According to r²SCAN+rVV10, the (111) surface of Nb2C (Pnma) has a surface energy of 3.21 J/m². According to DD-RSH-CAM with spin-orbit coupling, wurtzite-derived zinc antimony nitride (Cmc2_1, no. 36) has a computed E_g^dir − E_g (DD-RSH-CAM) of 0.00 eV.